Computed values

[HSE06] SrCaLaSbO6 (Pc): electronic contribution to the dielectric constant = 3.63, refraction index = 1.91, optical anisotropy Δn = 0.024, reflectivity below the band gap = 0.097, αel = 15.7 Å³ per formula unit